1. orthorhombic H5NCl2 (No. 44): r²SCAN+rVV10 mean electron mass 0.46 m_e
2. monoclinic WHfO5 (No. 8): GAM (remark: doubtful) mean electron mass 0.81 m_e